DFT results

formula, system, theory, remark, Fermi level position above the In0.5Ga0.5As VBM where the stable charge state changes between -1 and -2 [eV]
Ga vacancy near the Al2O3/In0.5Ga0.5As(001) (As-terminated) interface, "at 8.3 Å into In0.5Ga0.5As off interface 1, the As-terminated In0.5Ga0.5As (001) upper face bordering Al2O3, with bonds to 4 As", TASK, one site in one model; a metastable level in HSE06; not converged with the cell's size; a broken-symmetry spin state; the same calculation in HSE06 missed its lab check, 0.09